compound & space group & system & method & result & observed \\
\hline
TaMo$_3$S$_8$ & P$\bar{6}$m2 & - & PBE+D3(BJ) & theoretical band-gap energy 0.00 eV & - \\
Rb$_2$Ca$_2$AsSb & P4mm & under biaxial strain of +1.5% in the (001) plane & MACE-MPA-0 (machine-learned potential) & strain energy per atom 1.722 meV per atom; mean in-plane normal stress in the tension-positive convention 0.481 GPa & - \\
Al$_2$Ge$_4$O$_{11}$ & P$\bar{1}$ & +0.5% [010] uniaxial strain & rev-vdW-DF2 & theoretical minimum direct energy gap 2.066 eV & - \\
caesium lead bromide & Amm2 & +2.4% [010] uniaxial strain & DFT-LDA & theoretical band-gap energy 1.63 eV & - \\
Mn$_2$CrVO$_6$ & P2$_1$/m & - & r2SCAN meta-GGA & maximum local spin moment 4.440 Bohr magnetons & - \\
TaWMoC3 & P3m1 & - & DFT (PBE) & a-axis lattice constant 3.116 Å; c 7.653 Å; calculated density 12.82 g/cm^3; mean nearest-neighbor separation 2.192 Å & - \\
Sr$_2$CdFeO$_4$ & I4/mmm & under biaxial strain of -1.6% in the (100) plane & BLYP & theoretical band-gap energy 0.00 eV & - \\
ditantalum pentoxide & I4/mmm & - & HSE06@PBE & theoretical band-gap energy 3.48 eV & Ta2O5 (phase not stated): band gap 4.1 eV (approximate value) \\
hafnium(IV) sulfide & - & sheet, both in-plane lattice constants changed by +3% & DFT (PBE) & IP 6.59 eV & - \\
LiMgAs & F-43m & +0.75% uniaxial strain along [001] & DFT (PBE) & low-frequency dielectric constant 13.0 & - \\
NbMoS$_4$ & - & sheet & WC & electron work function 6.10 eV & - \\
MgZn$_2$O$_3$ & C2/m & -0.8% [100] uniaxial strain & rigid-ion Morse (force field) & volume per atom 9.2 Å^3/atom & - \\